AlN (space group P63mc), ordered alloy with Ge on 1 of 8 Al sites, wurtzite structure, neutral Al7GeN8 cell of symmetry P3m1, in shear on (10-10) along [-12-10], other stresses relaxed
functional: DFT (r2SCAN)
remark: run without spin, though a magnetic state lies lower at the highest stress
volumetric strain at a shear strain of 17.5%: -1.5 %
volumetric strain at a shear strain of 21%: -2.1 %
volumetric strain at a shear strain of 24.5%: -3.0 %
volumetric strain at a shear strain of 28%: -4.1 %

otherwise hydrogen-terminated Si(001) 2x1 surface with rebonded SB-type steps, reaction GeH4(g) → GeH3* + H* (dissociative adsorption) at two neighbouring rebonded atoms at a step's foot (bare Si and bare Si), 4.73 nm² surface cell
functional: RPBE//r2SCAN+rVV10
remark: r2SCAN+rVV10 missed its lab check on barriers
forward reaction barrier from the adsorbed state: 0.11 eV
saddle-point energy relative to the separated reactants: 0.17 eV
overall kinetic barrier (largest cumulative energy climb between any state and a later one): 0.17 eV

InGaZnO4 in a low-density amorphous state at 4.75 g/cm³, In atom (bonded to 4 O; 2.66 Å from the defect) at an O vacancy holding two H (charge +2; as one H on metal and a hydroxyl; the missing O was bonded to 1 In and 3 Zn; nearest metals Zn at 1.9 Å, In at 1.9 Å, Zn at 2.0 Å, Zn at 3.1 Å and Zn at 3.2 Å)
functional: DFT (r2SCAN)
remark: not checked against measurements; a learned potential made the glass; without the cell's charged background, about 0.2 eV higher per unit of positive charge; with the core hole its sign may differ
initial-state ΔBE(In 1s) vs. the In mean in the defect-free film: 0.42 eV
initial-state In 1s core-level shift (CLS) from the same atom's binding energy in the pristine structure: 0.49 eV

aqueous cleavage of the Sn-O bond of Sn(OH)3-OIn(OH)2(H2O) (a cluster model of an oxide of In, Ga, Zn or Sn, such as IGZO or ITO) by HF2⁻, 1 M etchant, 3 more waters treated explicitly, bond from the metal to the incoming group forms first
functional: r2SCAN-D4/SMD//B3LYP-D4
remark: this method missed its lab check; the change with temperature is unreliable; the metal has fewer neighbors than in many solids, so may react far more easily than its film; the metal may hold too few waters; ωB97M-V's barriers on metals are below measured ones; forms with a further bridge, which can be much lower, were left out
log10(k_Eyring/s⁻¹) per bond at 80 °C with 1 mol/L etchant: 4.6

alpha-cristobalite SiO2 (101) surface carrying 4.9 × 10¹⁴ single silanols/cm², band of the Si-O stretch of O bonded to Hf and Si (mixed with the Hf-O stretch of O bonded to Hf and Si; motion of the slab's own bonds; one mode per cell) at the reacting site after the step O-H* + HfCp(NMe2)3 → O-Hf(C5H5)(NMe2)2* + HNMe2, cell area 1.6 nm²
functional: rev-vdW-DF2
remark: the product may have lower forms
bond length averaged over the stretching bonds: 1.611 angstrom

cleavage of the SnH2–vinyl bond upon electron attachment to the isolated molecule to give the SnH2⁻ anion and C2H3
functional: B2GP-PLYP-D3(BJ)//ωB97X-D3(BJ)
remark: not checked against measurements
thermodynamic energy threshold E_thr at 0 K: 0.96 eV

splitting of chemisorbed CH3C(C)CH2 into adsorbed CH3C(C)CH and a hydrogen adatom on Si-terminated TaSi2(10-12)
functional: optB88-vdW//rev-vdW-DF2
remark: not checked against measurements; the surface itself rearranges
reaction energy with each species adsorbed separately: -0.38 eV

HN(CH3)2_ads → N(CH3)2_ads + H_ads on silicon-terminated TiSi2(111) with the C54 structure
functional: r2SCAN+rVV10//rev-vdW-DF2
remark: the same calculation in rev-vdW-DF2 missed its lab check
activation energy (Ea) relative to the adsorbed reactant state: 0.99 eV
transition-state energy relative to the gas-phase reactant: -0.04 eV

gaseous CH2FCF3⁻, doublet, much stretched, anion of: 1,1,1,2-tetrafluoroethane
functional: ωB97X-D3(BJ)
remark: the ion is at best metastable
minimum Hirshfeld charge on a single F atom: -0.60 e
most positive fluorine Hirshfeld atomic charge: -0.11 e
lowest Hirshfeld spin population among the fluorine atoms: 0.01
maximum Hirshfeld spin population ρs(F): 0.22

ordered Hf0.5Zr0.5O2 (space group No. 7), Zn interstitial migration, an ordered alloy, path: the lowest for long-range travel along one line, charge +2
functional: DFT (PBEsol)
remark: a rival form or path lies close; not checked against measurements
lowest eigenvalue of the saddle-point elastic dipole tensor relative to the orientation-averaged ground state (positive for lattice expansion): -7.8 eV
intermediate principal component of the activation elastic dipole, saddle point minus orientation-averaged ground state (positive if it expands the crystal): 4.6 eV
largest principal value of the saddle-point elastic dipole tensor relative to the orientationally averaged ground-state dipole tensor (positive for lattice expansion): 8.3 eV

gas-phase reaction CHCCHCHCCH → CHCCHCHCC + H
functional: rev-vdW-DF2//PBE0-D3(BJ)
remark: not checked against measurements
reaction enthalpy at 298 K: 516.9 kJ mol⁻¹

gaseous P(SH), name: (sulfanyl)phosphorus
functional: ωB97M-V//ωB97X-D3(BJ)
proportion of P 3p character in the extra electron's orbital in the optimised anion structure: 91 %
proportion of H 1s character in the extra electron's orbital in the optimised anion structure: 4 %
rms radius of the added electron's orbital at the anion equilibrium geometry: 1.8 angstrom